Calculated properties

Compound & Symmetry & Theory & Result \\
\hline
MnSr3O5 & No. 140 & r²SCAN+U & me* in the ab plane 49 mₑ; electron effective mass along c 32 mₑ \\
ZrPtAu & Cmcm & r²SCAN & optical absorption per unit volume of a small spherical particle in water between 400 and 700 nm 9.0 μm²/μm³; optical absorption per unit volume of a small spherical particle in water between 700 and 1350 nm 5.6 μm²/μm³ \\
Sn2Y4Sb & No. 122 & r²SCAN & total spin mag. moment incl. SO coupling 1.02 μB per formula unit \\
TlGeF5 & C2/c & r²SCAN & electric field gradient (EFG) Vzz at thallium nuclei -0.98 ×10²¹ V/m²; ηQ(Tl) 0.96; electric field gradient (EFG) Vzz at germanium nuclei 15.6 ×10²¹ V/m²; ηQ(Ge) 0.03; magnitude of the Ge quadrupole coupling constant 73.9 MHz; highest pure quadrupole resonance frequency of germanium 12.3 MHz \\
Zr2Rb5F13 & No. 12 & HSE & calculated band-gap energy 8.4 eV \\
NpCe2N4 & No. 55 & r²SCAN & D(EF) 0.47 per eV per atom \\
Sn6AcLa & No. 123 & r²SCAN & average La Bader charge 1.35 e; average Ac Bader charge 1.51 e; average Sn Bader charge -0.48 e \\
Ca2Sr5 & No. 15 & r²SCAN & elastic constant C46 1.4 GPa \\